| Crystal | Symmetry | Theory | Formation energy per atom [eV atom⁻¹] |
|---|---|---|---|
| NbTi3N4 | Cmmm, no. 65 | DFT-r2SCAN | -1.74 |
| CdPbSnSe3 | P3m1, no. 156 | BLYP | -0.56 |
| CdPbSe2 | P-4m2 | PET-OMAD-S (machine-learned potential) | -0.39 |
| Rb4IF3 | Pm-3m, no. 221 | DFT-PBEsol | -2.15 |
| AuCuGe2 | P-3m1 | DFT-PBEsol | 0.00 |
| rock-salt YSe | - | DFT-PBEsol | -1.85 |
| MoTi2N3 | I4/mmm | DFT-PBEsol | -1.38 |
| HfSiC2 | R3m, no. 160 | DFT (LDA) | -0.02 |